DFT-r2SCAN run on monoclinic intermetallic Pd3Au7 in C2/m, (100)-oriented surface finished: surface energy per unit area = 1.26 J/m²
DFT-r2SCAN run on tetragonal magnesium cobalt hydride (Mg2CoH5) in I4mm, (301)-oriented surface, without spin polarization finished: surface energy per unit area = 0.79 J/m²
r2SCAN+rVV10 run on uzonite (As4S5), (101)-oriented surface finished: surface energy per unit area = 0.21 J/m²
DFT-r2SCAN run on hexagonal titanium manganese germanide (Ti2Mn3Ge) in P6_3/mmc, (0001)-oriented surface finished: surface energy per unit area = 2.19 J/m²
r2SCAN+rVV10 run on orthorhombic F in Cmce, (203)-oriented surface finished: surface energy per unit area = 0.13 J/m²
DFT-r2SCAN run on tetragonal barium sulfide (BaS3) in P-42_1m, (111)-oriented surface finished: surface energy per unit area = 0.40 J/m²
DFT-r2SCAN run on tetragonal strontium scandium fluoride (SrSc2F8) in I-42m, (103)-oriented surface finished: surface energy per unit area = 0.57 J/m²
DFT-r2SCAN run on orthorhombic niobium molybdenum carbide (NbMoC) in Fdd2, (111)-oriented surface finished: surface energy per unit area = 2.85 J/m²
DFT-r2SCAN run on triclinic KZn2(HPO4)(PO4) in P-1, (01-1)-oriented surface (remark: perhaps lowered by a distortion) finished: surface energy per unit area = 0.45 J/m²
DFT-r2SCAN run on tetragonal intermetallic La5Ag3 in P4/mmm, (001)-oriented surface finished: surface energy per unit area = 0.83 J/m²
r2SCAN+rVV10 run on monoclinic TeCl in C2/m, (30-1)-oriented surface finished: surface energy per unit area = 0.17 J/m²
DFT-r2SCAN run on monoclinic titanium tantalum carbide (TiTa5C3) in C2/m, (10-1)-oriented surface finished: surface energy per unit area = 2.88 J/m²
DFT-r2SCAN run on hexagonal intermetallic Tm2Mn12InSn11 in P-6m2, (10-11)-oriented surface finished: surface energy per unit area = 0.95 J/m²
DFT-r2SCAN run on BaSrS2 in P4/mmm, (001) surface finished: surface energy per unit area = 0.39 J/m²
DFT-r2SCAN run on fcc Hg, (100)-oriented surface finished: surface energy per unit area = 0.18 J/m²
DFT-r2SCAN run on tetragonal zinc chloride (ZnCl2) in I-42d, (110)-oriented surface finished: surface energy per unit area = 0.30 J/m²
DFT-r2SCAN run on orthorhombic lutetium cobalt germanide (Lu4CoGe8) in Pmm2, (013)-oriented surface, without spin polarization finished: surface energy per unit area = 1.13 J/m²
r2SCAN+U run on delafossite CuFeO2, (01-12)-oriented surface finished: surface energy per unit area = 0.77 J/m²
r2SCAN+U run on tetragonal CrGeSbO6 in P-42_1m, (111)-oriented surface (remark: may be polar) finished: surface energy per unit area = 1.23 J/m²
DFT-r2SCAN run on TiGa2 in I41/amd, (116) surface finished: surface energy per unit area = 1.26 J/m²
DFT-r2SCAN run on PoO2 in Fm-3m, (110) surface (remark: perhaps lowered by a distortion) finished: surface energy per unit area = 0.58 J/m²
DFT-r2SCAN run on orthorhombic intermetallic Y3Ni2Zn9 in Immm, (001)-oriented surface, without spin polarization finished: surface energy per unit area = 1.13 J/m²
DFT-r2SCAN run on orthorhombic intermetallic La3Ni2In7 in Cmmm, (001)-oriented surface, without spin polarization finished: surface energy per unit area = 0.99 J/m²
DFT-r2SCAN run on L12 FePd3 in Pm-3m, (111) surface finished: surface energy per unit area = 1.62 J/m²